Computed values

Calculations on the (10-14) surface of CaZrO3 [R-3] (ending in O over 2 O) with r²SCAN yield an energy of occupied surface states above the valence band maximum of 0.49 eV, an empty surface state depth below E_C of 0.30 eV and an isotropic part of the surface stress tensor (positive for tension) of 1.1 N/m.
With r²SCAN+U, we obtain for a (10-11)-oriented Sr3ScCrO6 surface [R-3c] (terminated by half a plane of Cr over O) an energy of occupied surface states above the valence band maximum of 0.18 eV, an empty surface state depth below E_C of 1.81 eV and an isotropic part of the surface stress tensor (positive for tension) of -0.2 N/m.
With r²SCAN, we obtain for a (11-20)-oriented ZnTi(SO4)3 surface [R3c] (terminated by 3 O over O, S and S2O3) an energy of occupied surface states above the valence band maximum of 1.57 eV and an isotropic part of the surface stress tensor (positive for tension) of 0.7 N/m.
Calculations on a (10-10)-oriented CaLa4Si3O13 surface [P63] (terminated by O over O and SiO) with r²SCAN yield an energy of occupied surface states above the valence band maximum of 0.69 eV, an empty surface state depth below E_C of 0.94 eV and an isotropic part of the surface stress tensor (positive for tension) of 0.8 N/m.
Calculations on a (001)-oriented Nd3Si2S8Br surface [C2/c] (terminated by Si over S) with r²SCAN (remark: 4f levels left out) yield an energy of occupied surface states above the valence band maximum of 0.13 eV, an empty surface state depth below E_C of 0.18 eV and an isotropic part of the surface stress tensor (positive for tension) of 0.9 N/m.
With r²SCAN, we obtain for the (110) surface of ZrSi2O6 [C2/c] (ending in O over ZrO) an energy of occupied surface states above the valence band maximum of 0.33 eV and an isotropic part of the surface stress tensor (positive for tension) of 2.2 N/m.
With r²SCAN, we obtain for the (001) surface of LiGdCl4 [I41/a] (ending in 2 Cl over LiGd) an energy of occupied surface states above the valence band maximum of 0.17 eV and an isotropic part of the surface stress tensor (positive for tension) of 0.7 N/m.
With r²SCAN, we obtain for a (10-10)-oriented Y3CuGeS7 surface [P63] (terminated by half a plane of Cu over 2 S) an energy of occupied surface states above the valence band maximum of 0.35 eV and an isotropic part of the surface stress tensor (positive for tension) of 0.0 N/m.
Calculations on a (10-14)-oriented SrZr(BO3)2 surface [R-3] (terminated by O over O and SrZrB2O2) with r²SCAN yield an energy of occupied surface states above the valence band maximum of 0.81 eV and an isotropic part of the surface stress tensor (positive for tension) of 1.4 N/m.
Calculations on a (100)-oriented Cs2Bi2MnS5 surface [Pnma] (terminated by Cs over Cs and S) with r²SCAN+rVV10 yield an energy of occupied surface states above the valence band maximum of 0.28 eV, an empty surface state depth below E_C of 0.23 eV and an isotropic part of the surface stress tensor (positive for tension) of -0.2 N/m.
Calculations on a (100)-oriented WO3 surface [P212121] (terminated by W over O) with r²SCAN yield an energy of occupied surface states above the valence band maximum of 0.14 eV and an isotropic part of the surface stress tensor (positive for tension) of 0.9 N/m.
Calculations on a (110)-oriented α-MnMoO4-type CrVO4 surface [C2/m] (terminated by O over O and Cr) with r²SCAN+U yield an energy of occupied surface states above the valence band maximum of 0.19 eV and an isotropic part of the surface stress tensor (positive for tension) of 1.6 N/m.
With r²SCAN, we obtain for a (10-14)-oriented NZP-type SrZr4(PO4)6 surface (terminated by O over ZrO) an energy of occupied surface states above the valence band maximum of 0.90 eV, an empty surface state depth below E_C of 0.74 eV and an isotropic part of the surface stress tensor (positive for tension) of 0.3 N/m.
With r²SCAN, we obtain for a (11-20)-oriented KZnBe3F9 surface [P-6c2] (terminated by half a plane of Be2F4 over F) an energy of occupied surface states above the valence band maximum of 1.17 eV, an empty surface state depth below E_C of 0.62 eV and an isotropic part of the surface stress tensor (positive for tension) of 0.7 N/m.
With r²SCAN+U, we obtain for a (10-4)-oriented CaFeF5 surface [P21/c] (terminated by half a plane of F over half a plane of CaFeF, half a plane of F and 2 F) an energy of occupied surface states above the valence band maximum of 0.44 eV, an empty surface state depth below E_C of 0.53 eV and an isotropic part of the surface stress tensor (positive for tension) of 0.4 N/m.
With r²SCAN, we obtain for a (10-11)-oriented Sc2(HPO3)3 surface [P63/m] (terminated by H over O and ScPO2) an energy of occupied surface states above the valence band maximum of 0.32 eV and an isotropic part of the surface stress tensor (positive for tension) of 0.3 N/m.